Computed values

Formula, Symmetry, Case, Theory, Remark, "Reorganization energy in charge state -1, from the optimized geometry of charge state -2 [eV]", "S (q = -1, from the q = -2 geometry)", "1D effective phonon energy ħΩ, charge -1, -1/-2 CCD [meV]", "Reorganization energy in charge state -2, from the optimized geometry of charge state -1 [eV]", "S (q = -2, from the q = -1 geometry)", "1D effective phonon energy ħΩ, charge -2, -1/-2 CCD [meV]"
beta-Si3N4, P63/m, "interstitial Rh, net spin 0 μB at charge -1 and 1 μB at charge -2", DD-r²SCAN, one charge is never the lowest (negative U); such values missed their lab check, 1.03, 26, 34, 1.05, 25, 37